Calculated properties

Compound; Case; Theory; Remark; Result
elementary step Al(C2H5)3Cl* → Al(C2H5)2Cl* + C2H5* on NiAl(110) with mixed Al/Ni termination; -; RPBE//rev-vdW-DF2; this method puts whole depositions too far uphill; reaction energy (each species adsorbed separately) -0.43 eV
amorphous InGaZnO4 cooled from the melt at 270 K/ps; "Zn atom (bonded to 4 O; 3.61 Å from the defect) at interstitial H (charge -1; as H on metal; nearest metals Zn at 1.7 Å, In at 1.9 Å, Ga at 2.9 Å, In at 3.1 Å and Ga at 3.5 Å)"; HSE06 on r2SCAN geometries; "such values missed their lab check; a learned potential made the glass; usually not the lowest form at this charge; includes a lasting rearrangement of the glass"; quadrupole coupling C_Q of ⁶⁷Zn 43.0 MHz